Compound & Space group & Functional & Remark & Result \\
\hline
Zn4S3Te & I-42m & DFT (PBEsol) & - & directional harmonic mean hole mass ⟨1/mh*⟩⁻¹ 0.305 m₀; arithmetic mean of the Voigt and Reuss shear moduli 31.19 GPa; isotropic Young's modulus in the Voigt–Reuss–Hill (VRH) scheme 81.39 GPa; second-order elastic constant C11 95.68 GPa; second-order elastic constant C12 56.24 GPa; second-order elastic constant C13 56.70 GPa \\
K2Li4BiAs & Pmm2 & DFT (PBEsol) & - & directional harmonic mean hole mass ⟨1/mh*⟩⁻¹ 0.204 m₀; arithmetic mean of the Voigt and Reuss shear moduli 11.53 GPa; isotropic Young's modulus in the Voigt–Reuss–Hill (VRH) scheme 28.63 GPa; highest Gamma-point phonon wavenumber of the calculated cell 425.7 1/cm; energy of mixing ΔE_mix (reference states: KLi2As and KLi2Bi, both in space group Pmmn) 10.90 meV atom⁻¹; Poisson's ratio νH in the Hill approximation 0.241 \\
AuZn2AlTe4 & I-42m & DFT (r2SCAN) & - & directional harmonic mean hole mass ⟨1/mh*⟩⁻¹ 0.250 m₀ \\
SrBePH & P3m1 & DFT (PBEsol) & - & directional harmonic mean hole mass ⟨1/mh*⟩⁻¹ 0.536 m₀; arithmetic mean of the Voigt and Reuss shear moduli 57.41 GPa; isotropic Young's modulus in the Voigt–Reuss–Hill (VRH) scheme 135.1 GPa; second-order elastic constant C11 168.1 GPa; second-order elastic constant C12 35.38 GPa \\
AgAlSiS4 & I-4 & DFT (LDA) & - & directional harmonic mean hole mass ⟨1/mh*⟩⁻¹ 1.408 m₀; arithmetic mean of the Voigt and Reuss shear moduli 22.26 GPa; isotropic Young's modulus in the Voigt–Reuss–Hill (VRH) scheme 57.76 GPa; second-order elastic constant C11 68.18 GPa; second-order elastic constant C12 24.99 GPa \\
SrCa3S4 & P4/mmm & mBEEF & - & directional harmonic mean hole mass ⟨1/mh*⟩⁻¹ 0.607 m₀ \\
Hg3Zn5S8 & P3m1 & DFT (PBEsol) & - & directional harmonic mean hole mass ⟨1/mh*⟩⁻¹ 0.290 m₀; arithmetic mean of the Voigt and Reuss shear moduli 24.99 GPa; isotropic Young's modulus in the Voigt–Reuss–Hill (VRH) scheme 66.93 GPa; second-order elastic constant C11 98.72 GPa; second-order elastic constant C12 52.36 GPa \\
MgCu2SiS2Se2 & Fmm2 & DFT (r2SCAN) & - & directional harmonic mean hole mass ⟨1/mh*⟩⁻¹ 0.574 m₀ \\
ScTaN2O & Fmm2 & DFT (LDA) & doubtful & directional harmonic mean hole mass ⟨1/mh*⟩⁻¹ 1.767 m₀ \\
Cu2CdGeTeSSe2 & Cm & HISS+SOC & - & directional harmonic mean hole mass ⟨1/mh*⟩⁻¹ 0.274 m₀ \\
Ca2Ge2Te3Se & Pm & DFT (r2SCAN) & - & directional harmonic mean hole mass ⟨1/mh*⟩⁻¹ 0.672 m₀; highest Gamma-point phonon wavenumber of the calculated cell 213.4 1/cm; energy of mixing ΔE_mix (reference states: CaGeTe2 and CaGeSe2, both in space group R-3m) 12.67 meV atom⁻¹ \\
Ti3Pt3Ge2Si & P3m1 & DFT (PBEsol) & - & directional harmonic mean hole mass ⟨1/mh*⟩⁻¹ 0.683 m₀; arithmetic mean of the Voigt and Reuss shear moduli 67.22 GPa; isotropic Young's modulus in the Voigt–Reuss–Hill (VRH) scheme 178.3 GPa; second-order elastic constant C11 274.6 GPa; second-order elastic constant C12 126.9 GPa \\
Be2Cd2S3Te & R3m & DFT (r2SCAN) & - & directional harmonic mean hole mass ⟨1/mh*⟩⁻¹ 0.386 m₀ \\
RbBaAs & F-43m & MGGAC & doubtful & directional harmonic mean hole mass ⟨1/mh*⟩⁻¹ 1.392 m₀ \\
RbNa2Sc3S6 & Cm & DFT (LDA) & doubtful & directional harmonic mean hole mass ⟨1/mh*⟩⁻¹ 0.536 m₀ \\
Cs2Sr2PAs & P4mm & PBEsol+D3(BJ) & doubtful & directional harmonic mean hole mass ⟨1/mh*⟩⁻¹ 1.040 m₀ \\
Na2ScO6Cl & R-3 & rVV10 & - & directional harmonic mean hole mass ⟨1/mh*⟩⁻¹ 3.685 m₀; arithmetic mean of the Voigt and Reuss shear moduli 71.49 GPa; isotropic Young's modulus in the Voigt–Reuss–Hill (VRH) scheme 179.4 GPa; second-order elastic constant C11 229.2 GPa; second-order elastic constant C12 74.38 GPa \\
BaPbTe2 & R3m & MGGAC & - & directional harmonic mean hole mass ⟨1/mh*⟩⁻¹ 1.251 m₀ \\
Rb2LaYO4 & P2/m & DFT (PBEsol) & - & directional harmonic mean hole mass ⟨1/mh*⟩⁻¹ 1.076 m₀; arithmetic mean of the Voigt and Reuss shear moduli 43.03 GPa; isotropic Young's modulus in the Voigt–Reuss–Hill (VRH) scheme 109.2 GPa; highest Gamma-point phonon wavenumber of the calculated cell 474.1 1/cm; Poisson's ratio νH in the Hill approximation 0.269; vL (polycrystal) 5.054 km/s \\
MgZnIn4O8 & F-43m & DFT (PBEsol) & doubtful & directional harmonic mean hole mass ⟨1/mh*⟩⁻¹ 1.587 m₀ \\
BaRaZrSnO6 & F-43m & LAK & doubtful & directional harmonic mean hole mass ⟨1/mh*⟩⁻¹ 1.321 m₀ \\
Al2S2Se & C2/m & HSE06+D3(BJ) & - & directional harmonic mean hole mass ⟨1/mh*⟩⁻¹ 0.599 m₀; arithmetic mean of the Voigt and Reuss shear moduli 23.35 GPa; isotropic Young's modulus in the Voigt–Reuss–Hill (VRH) scheme 59.31 GPa; Poisson's ratio νH in the Hill approximation 0.270 \\
Sr2CaI6 & P-62m & AK13 & doubtful & directional harmonic mean hole mass ⟨1/mh*⟩⁻¹ 4.212 m₀ \\
La4O4TeS & Cmmm & DFT (PBEsol) & - & directional harmonic mean hole mass ⟨1/mh*⟩⁻¹ 0.647 m₀; arithmetic mean of the Voigt and Reuss shear moduli 30.08 GPa; isotropic Young's modulus in the Voigt–Reuss–Hill (VRH) scheme 79.68 GPa; highest Gamma-point phonon wavenumber of the calculated cell 535.6 1/cm; energy of mixing ΔE_mix (reference states: La2O2Te and La2O2S, both in space group I4/mmm) 20.14 meV atom⁻¹; Poisson's ratio νH in the Hill approximation 0.324 \\
GaAl4N5 & I-4 & DFT (r2SCAN) & doubtful & directional harmonic mean hole mass ⟨1/mh*⟩⁻¹ 0.645 m₀ \\
Ba3SrGe2Te8 & Pm & r²SCAN+D3(BJ)-ATM & - & directional harmonic mean hole mass ⟨1/mh*⟩⁻¹ 0.372 m₀ \\
Cs2Rb2I3Br & Cm & DFT (PBEsol) & - & directional harmonic mean hole mass ⟨1/mh*⟩⁻¹ 1.097 m₀; arithmetic mean of the Voigt and Reuss shear moduli 4.82 GPa; isotropic Young's modulus in the Voigt–Reuss–Hill (VRH) scheme 12.57 GPa; highest Gamma-point phonon wavenumber of the calculated cell 82.33 1/cm; energy of mixing ΔE_mix (reference states: CsRbBr2 and CsRbI2, both in space group P-6m2) 5.095 meV atom⁻¹; Poisson's ratio νH in the Hill approximation 0.304 \\
SrLaAgSe3 & C2/m & DFT (r2SCAN) & - & directional harmonic mean hole mass ⟨1/mh*⟩⁻¹ 0.437 m₀ \\
Cs2CaTe2 & Ibam & DFT (r2SCAN) & - & directional harmonic mean hole mass ⟨1/mh*⟩⁻¹ 1.181 m₀ \\
RaHfO3 & Pm-3m & hybrid DFT (HSE06) & doubtful & directional harmonic mean hole mass ⟨1/mh*⟩⁻¹ 1.287 m₀ \\
KRb2Cu3P2 & R-3m & DFT (PBEsol) & - & directional harmonic mean hole mass ⟨1/mh*⟩⁻¹ 1.099 m₀; arithmetic mean of the Voigt and Reuss shear moduli 9.23 GPa; isotropic Young's modulus in the Voigt–Reuss–Hill (VRH) scheme 24.86 GPa; second-order elastic constant C11 42.99 GPa; second-order elastic constant C12 12.63 GPa \\
Au2CdSiSe2Te2 & C2 & SCAN+rVV10 & - & directional harmonic mean hole mass ⟨1/mh*⟩⁻¹ 0.206 m₀ \\